First-principles data

Calculations on interstitially incorporated Pd in amorphous TiN (relaxed from the largest voids, site-averaged) with r²SCAN (remark: not checked against measurements; a learned potential made the glass; the glass settled further at some sites) yield a solution energy (against bulk Pd) of 0.12 eV.

With PBEsol on r2SCAN geometries, we obtain for Os_i in tantalum monocarbide (TaC) (Fm-3m, cubic) (remark: not checked against measurements) a solution energy (against bulk Os) of 10.34 eV.

Calculations on Bi on O's site in IrO2 (P42/mnm) with RPBE on r2SCAN geometries (remark: not checked against measurements) yield a solution energy (against bulk Bi and O2) of 7.99 eV.

With r²SCAN, we obtain for a vanadium dopant on a Ta site in AlCTa2 (P6_3/mmc, hexagonal) (remark: not checked against measurements) a solution energy (against bulk V and bulk Ta) of 0.19 eV.

With optB86b-vdW on r2SCAN geometries, we obtain for interstitial Ir in V2AlC (P63/mmc) (remark: not checked against measurements) a solution energy (against bulk Ir) of 2.25 eV.

With PBEsol on r2SCAN geometries, we obtain for Ge_C in CNTi2 (I4_1/amd, tetragonal) (atomically ordered alloy) (remark: not checked against measurements) a solution energy (against bulk Ge and diamond) of 4.48 eV.

Calculations on Na_V in divanadium nitride (V2N) (P-31m, trigonal) (element-rich limits at μi = μi(pure element) or where a vacancy formation energy reaches zero, other compounds neglected) with RPBE on r2SCAN geometries (remark: not checked against measurements) yield a solution energy (V-rich, Na from bulk Na) of 3.44 eV and a solution energy (N-rich, Na from bulk Na) of 2.17 eV.

Calculations on an extra Ir atom in amorphous Ta2O5 (charge -1, Fermi level at mid-gap, mean over cells' lowest sites) with PBEsol on r2SCAN geometries (remark: not checked against measurements; a learned potential made the glass) yield a solution energy (against bulk Ir) of 3.83 eV and a solution energy (against a free Ir atom) of -4.54 eV.